Calculated properties

crystal, space group, functional, hole effective mass (harmonic mean over directions) [m₀], Hill-averaged shear modulus GH [GPa], isotropic Young's modulus in the Voigt–Reuss–Hill (VRH) scheme [GPa], Poisson's ratio (Hill), Vickers hardness (empirical model) [GPa]
Al4P2AsSb, "Amm2, No. 38", PBE, 0.261, 39.33, 98.89, 0.257, 5.939